Calculated properties

Within r2SCAN+U, SrCaCo(PO4)2 (P-1) is found to have a largest atomic magnetic moment of 2.58 μB, a μ_0M of 0.00 T and a lowest energy among non-FM spin configurations, referenced to FM of -2 meV per magnetic atom.